Simulation summary

gas-phase ion-pair formation e⁻ + SiMe2F(NHSiMe3) → SiMe2(NHSiMe3)⁺ + F⁻ + e⁻ by r²SCAN-D4//ωB97X-D3(BJ) (remark: not checked against measurements) => reaction threshold energy from thermochemistry at 0 K 9.01 eV
SeCl⁻ + NH2 channel of dissociative attachment to SeCl(NH2) in the gas phase by r²SCAN-D4//ωB97X-D3(BJ) (remark: not checked against measurements) => reaction threshold energy from thermochemistry at 0 K 0.16 eV
appearance of F⁺ from gaseous SiF(SH) under electron impact (co-products: Si(SH) + 2 e⁻) by PBE0-D3(BJ)//ωB97X-D3(BJ) (remark: not checked against measurements) => reaction threshold energy from thermochemistry at 0 K 23.34 eV
the gas-phase dissociative ionization e⁻ + Rh(CO)2(NO) → Rh(CO)(NO)⁺ + CO + 2 e⁻ by PBE0-D3(BJ)//ωB97X-D3(BJ) (remark: not checked against measurements; the double hybrid and the other functionals disagree) => reaction threshold energy from thermochemistry at 0 K 9.57 eV
loss of Br⁻ from AlBr3(C2H4) on gas-phase electron attachment to leave neutral AlBr2(C2H4) by CCSD(T)//ωB97X-D3(BJ) (remark: not checked against measurements) => reaction threshold energy from thermochemistry at 0 K 0.46 eV
electron-induced heterolytic cleavage GeOI → GeO⁺ + I⁻ in the gas phase by CCSD(T)//ωB97X-D3(BJ) (remark: not checked against measurements) => reaction threshold energy from thermochemistry at 0 K 8.31 eV
gas-phase dissociative ionization e⁻ + Si(CH2tBu)(OMe)3 → Si(CH2tBu)(OMe)2 + OCH3⁺ (rearranged) + 2 e⁻ by ωB97M-V//ωB97X-D3(BJ) (remark: not checked against measurements) => reaction threshold energy from thermochemistry at 0 K 12.46 eV
gas-phase dissociative ionization e⁻ + WOF4(NHMe2) → WOF4 + HNMe2⁺ + 2 e⁻ by B2GP-PLYP-D3(BJ)//ωB97X-D3(BJ) (remark: not checked against measurements) => reaction threshold energy from thermochemistry at 0 K 9.49 eV
EI fragmentation of gaseous In(SH) to In⁺ (In(SH) + e⁻ → In⁺ + SH + 2e⁻) by PBE0-D3(BJ)//ωB97X-D3(BJ) (remark: not checked against measurements) => reaction threshold energy from thermochemistry at 0 K 9.02 eV
gas-phase dissociative electron attachment e⁻ + PhNMe2 → C7H8N (SMILES C[N]c1ccccc1) + CH3⁻, parent molecule: N,N-dimethylaniline by ωB97M-V//ωB97X-D3(BJ) (remark: not checked against measurements) => reaction threshold energy from thermochemistry at 0 K 2.93 eV
gas-phase dissociative ionization e⁻ + ZnH(iPr) → Zn(iPr) + H⁺ + 2 e⁻ by ωB97M-V//ωB97X-D3(BJ) (remark: not checked against measurements) => reaction threshold energy from thermochemistry at 0 K 16.73 eV
gas-phase dissociative electron attachment e⁻ + Ru(CO)4(thf) → Ru(CO)3(thf)⁻ + CO, thf: tetrahydrofuran by r²SCAN-D4//ωB97X-D3(BJ) (remark: not checked against measurements) => reaction threshold energy from thermochemistry at 0 K 0.30 eV
gas-phase dissociative ionization e⁻ + GaMe2(vinyl) → GaMe(vinyl)⁺ + CH3 + 2 e⁻ by ωB97M-V//ωB97X-D3(BJ) (remark: not checked against measurements) => reaction threshold energy from thermochemistry at 0 K 9.21 eV
gas-phase dissociative ionization e⁻ + BH(NEtMe) → B(NEtMe) + H⁺ + 2 e⁻ by ωB97M-V//ωB97X-D3(BJ) (remark: not checked against measurements) => reaction threshold energy from thermochemistry at 0 K 16.31 eV
loss of H⁻ from SnH(SiH3) on gas-phase electron attachment to leave neutral Sn(SiH3) by CCSD(T)//ωB97X-D3(BJ) (remark: not checked against measurements) => reaction threshold energy from thermochemistry at 0 K 1.84 eV
the gas-phase ion-pair formation e⁻ + Zr(SiMe3)Cl3 → Zr(SiMe3)Cl2⁺ (rearranged) + Cl⁻ + e⁻ by ωB97M-V//ωB97X-D3(BJ) (remark: not checked against measurements) => reaction threshold energy from thermochemistry at 0 K 7.82 eV
I-atom loss on electron ionization of gaseous NiI(NH2) (products: Ni(NH2)⁺ + I + 2 e⁻) by B2GP-PLYP-D3(BJ)//ωB97X-D3(BJ) (remark: not checked against measurements) => reaction threshold energy from thermochemistry at 0 K 10.11 eV
the gas-phase ion-pair formation e⁻ + HfF4(thf) → HfF4⁻ + THF⁺ + e⁻, thf: tetrahydrofuran by ωB97M-V//ωB97X-D3(BJ) (remark: not checked against measurements) => reaction threshold energy from thermochemistry at 0 K 9.91 eV
gas-phase ion-pair formation e⁻ + InH3(NMe3) → InH2(NMe3)⁺ + H⁻ + e⁻ by r²SCAN-D4//ωB97X-D3(BJ) (remark: not checked against measurements) => reaction threshold energy from thermochemistry at 0 K 7.90 eV
gas-phase EI fragmentation pathway TiF(NH2) + e⁻ → [TiF]⁺ + NH2 + 2e⁻ by r²SCAN-D4//ωB97X-D3(BJ) (remark: not checked against measurements) => reaction threshold energy from thermochemistry at 0 K 11.08 eV
the gas-phase dissociative electron attachment e⁻ + GeHEt3 → GeEt3 + H⁻ by ωB97M-V//ωB97X-D3(BJ) (remark: not checked against measurements) => reaction threshold energy from thermochemistry at 0 K 2.84 eV
Cl-atom loss on electron ionization of gaseous PCl4 (products: PCl3⁺ + Cl + 2 e⁻) by CCSD(T)//ωB97X-D3(BJ) (remark: not checked against measurements) => reaction threshold energy from thermochemistry at 0 K 10.62 eV
gas-phase dissociative electron attachment e⁻ + Si(NH2)(NMe2) → Si(NMe2) + NH2⁻ by B2GP-PLYP-D3(BJ)//ωB97X-D3(BJ) (remark: not checked against measurements) => reaction threshold energy from thermochemistry at 0 K 3.50 eV
gas-phase dissociative electron attachment e⁻ + HfCpMe2 → HfMe2 + Cp⁻ by r²SCAN-D4//ωB97X-D3(BJ) (remark: not checked against measurements; the spin-orbit correction may lower a closed shell slightly too much) => reaction threshold energy from thermochemistry at 0 K 2.73 eV
gas-phase dissociative electron attachment e⁻ + BCl2(acac) → BCl(acac) + Cl⁻, acac: acetylacetonato by ωB97M-V//ωB97X-D3(BJ) (remark: not checked against measurements) => reaction threshold energy from thermochemistry at 0 K -0.21 eV
the gas-phase dissociative ionization e⁻ + BH(OH)2 → B(OH)2 + H⁺ + 2 e⁻ by CCSD(T)//ωB97X-D3(BJ) (remark: not checked against measurements) => reaction threshold energy from thermochemistry at 0 K 18.13 eV
the gas-phase dissociative ionization e⁻ + CH3CHF → CH3CH⁺ (rearranged) + F + 2 e⁻, parent molecule: 1-fluoroethyl radical by PBE0-D3(BJ)//ωB97X-D3(BJ) (remark: not checked against measurements) => reaction threshold energy from thermochemistry at 0 K 12.55 eV
fragmentation of a free HfS molecule into atomic hafnium and the S⁻ anion upon electron capture by PBE0-D3(BJ)//ωB97X-D3(BJ) (remark: not checked against measurements; includes a large, rough spin-orbit shift; an atom's spin-orbit lowering may be too small) => reaction threshold energy from thermochemistry at 0 K 3.87 eV
the gas-phase dissociative electron attachment e⁻ + Si(nPr)F2 → Si(nPr)F + F⁻ by CCSD(T)//ωB97X-D3(BJ) (remark: not checked against measurements) => reaction threshold energy from thermochemistry at 0 K 1.83 eV
F-atom loss on electron ionization of gaseous RuF2(CO)2 (products: RuF(CO)2⁺ + F + 2 e⁻) by PBE0-D3(BJ)//ωB97X-D3(BJ) (remark: not checked against measurements; a ground state's spin is unsure) => reaction threshold energy from thermochemistry at 0 K 12.41 eV
loss of H⁻ from BH3(OH2) on gas-phase electron attachment to leave neutral BH2(OH2) by r²SCAN-D4//ωB97X-D3(BJ) (remark: not checked against measurements) => reaction threshold energy from thermochemistry at 0 K 3.49 eV
the gas-phase dissociative electron attachment e⁻ + HfI(NMe2)2 → Hf(NMe2)2⁻ + I by B2GP-PLYP-D3(BJ)//ωB97X-D3(BJ) (remark: not checked against measurements; includes a large, rough spin-orbit shift) => reaction threshold energy from thermochemistry at 0 K 3.89 eV